Simulation summary

| formula | space group | case | functional | remark | result |
|---|---|---|---|---|---|
| LaCoNb2O7Br | P4/mmm | +1.5% biaxial strain in the (001) plane, other dimensions held | r2SCAN meta-GGA | - | density of electronic states g(E) within roughly 0.4 eV on either side of the Fermi level 0.240 states/eV per atom; electron spin polarization in an energy window around E_F -96.94 %; largest local magnetic moment (spin contribution) 2.646 Bohr magnetons; energy relative to the unstrained structure 5.873 meV per atom; average in-plane stress (tensile positive) 4.410 GPa |
| MnGeTe3 | R-3 | no spin | rev-vdW-DF2 | - | density of electronic states g(E) within roughly 0.4 eV on either side of the Fermi level 1.259 states/eV per atom; energy referenced to the solution from a ferromagnetic initial guess 694.3 meV per Mn atom |
| Hf6SnBi2 | P-62c | - | r2SCAN meta-GGA | - | density of electronic states g(E) within roughly 0.4 eV on either side of the Fermi level 0.579 states/eV per atom |
| trigonal Pt3ZrTeSe7 | P3m1 | -1.5% axial strain in the [11-20] direction | GFN1-xTB (tight binding) | - | density of electronic states g(E) within roughly 0.4 eV on either side of the Fermi level 0.517 states/eV per atom |
| hexagonal ordered InSb0.5As0.5 | P-6m2 | under 3 GPa | HSE06 hybrid DFT | - | density of electronic states g(E) within roughly 0.4 eV on either side of the Fermi level 0.327 states/eV per atom |
| monoclinic V9Nb2 | C2/m | - | DFT (PBEsol) | - | density of electronic states g(E) within roughly 0.4 eV on either side of the Fermi level 1.564 states/eV per atom |
| cubic LaZn3O4 | Pm-3n | - | MS1 | - | density of electronic states g(E) within roughly 0.4 eV on either side of the Fermi level 0.168 states/eV per atom |
| CoOF | P41212 | spins parallel | r2SCAN meta-GGA | - | density of electronic states g(E) within roughly 0.4 eV on either side of the Fermi level 0.329 states/eV per atom; electron spin polarization in an energy window around E_F -37.01 %; largest local magnetic moment (spin contribution) 1.697 Bohr magnetons |
| AgAuAl | Cmmm | - | DFT (PBEsol) | - | density of electronic states g(E) within roughly 0.4 eV on either side of the Fermi level 0.243 states/eV per atom; ΔE vs. Fmm2 order 16.77 meV per atom |
| orthorhombic MnFe2SiGe | Pmma | - | DFT (PBEsol) | - | density of electronic states g(E) within roughly 0.4 eV on either side of the Fermi level 0.915 states/eV per atom; electron spin polarization in an energy window around E_F -23.85 %; largest local magnetic moment (spin contribution) 2.363 Bohr magnetons; ΔE vs. P2/m order -0.010 meV per atom |
| triclinic Ta2Nb2SiP7 | P1 | - | DFT (PBEsol) | - | density of electronic states g(E) within roughly 0.4 eV on either side of the Fermi level 0.310 states/eV per atom |
| trigonal Ca3Sc2HfO9 | P-3m1 | in the Ba3Sc2HfO9 lattice | rMS-RPBEl | - | density of electronic states g(E) within roughly 0.4 eV on either side of the Fermi level 0.720 states/eV per atom |
| tetragonal Hf4MoGa | P4/mcc | in the Hf4FeGa lattice | HSE06 hybrid DFT | - | density of electronic states g(E) within roughly 0.4 eV on either side of the Fermi level 0.775 states/eV per atom |
| tetragonal Nb3W4Mo | P4/mmm | - | DFT (PBEsol) | - | density of electronic states g(E) within roughly 0.4 eV on either side of the Fermi level 0.521 states/eV per atom |
| PtFe15 | Pm-3m | +0.5% uniaxial strain along [001] | DFT (PBEsol) | - | density of electronic states g(E) within roughly 0.4 eV on either side of the Fermi level 0.902 states/eV per atom; electron spin polarization in an energy window around E_F 16.30 %; largest local magnetic moment (spin contribution) 2.365 Bohr magnetons; energy relative to the unstrained structure 0.115 meV per atom; uniaxial stress σ (positive in tension) 0.856 GPa |
| orthorhombic ordered Hf0.75Ti0.25TaSi | Amm2 | uniaxial ε_[010] = -3%, ε_⊥ = 0 | DFT (PBEsol) | - | density of electronic states g(E) within roughly 0.4 eV on either side of the Fermi level 0.486 states/eV per atom; energy relative to the unstrained structure 19.68 meV per atom; uniaxial stress σ (positive in tension) -12.63 GPa |
| orthorhombic Ti5Mo6Cu | Immm | - | HSE06 hybrid DFT | - | density of electronic states g(E) within roughly 0.4 eV on either side of the Fermi level 0.969 states/eV per atom |
| tetragonal Ta8AlP3 | P422 | - | GAM | - | density of electronic states g(E) within roughly 0.4 eV on either side of the Fermi level 0.564 states/eV per atom |
| rhombohedral MgY2Ni9 | R3m | - | DFT (PBEsol) | - | density of electronic states g(E) within roughly 0.4 eV on either side of the Fermi level 1.019 states/eV per atom; electron spin polarization in an energy window around E_F -15.41 %; G_H 66.85 GPa; modulus of elasticity (Hill average) 174.9 GPa; C11 243.4 GPa; C12 115.1 GPa |
| Sr4Ti4O11 | Amm2 | - | vdW-DF-cx | - | density of electronic states g(E) within roughly 0.4 eV on either side of the Fermi level 0.272 states/eV per atom; electron spin polarization in an energy window around E_F 18.33 %; largest local magnetic moment (spin contribution) 0.455 Bohr magnetons |
| Ti8SiC3 | R-3m | +2.4% biaxial strain in the (10-10) plane, other dimensions held | r2SCAN meta-GGA | - | density of electronic states g(E) within roughly 0.4 eV on either side of the Fermi level 0.679 states/eV per atom; energy relative to the unstrained structure 12.09 meV per atom; average in-plane stress (tensile positive) 5.336 GPa |
| pyrochlore Y2V2O7 | - | under 1.5 GPa | r2SCAN meta-GGA | doubtful | density of electronic states g(E) within roughly 0.4 eV on either side of the Fermi level 0.464 states/eV per atom |
| r-TiAl2 | - | - | r2SCAN meta-GGA | - | density of electronic states g(E) within roughly 0.4 eV on either side of the Fermi level 0.417 states/eV per atom |
| orthorhombic Mn3PtNi2 | Pmma | - | rev-vdW-DF2 | - | density of electronic states g(E) within roughly 0.4 eV on either side of the Fermi level 0.782 states/eV per atom; electron spin polarization in an energy window around E_F -25.97 %; largest local magnetic moment (spin contribution) 3.566 Bohr magnetons |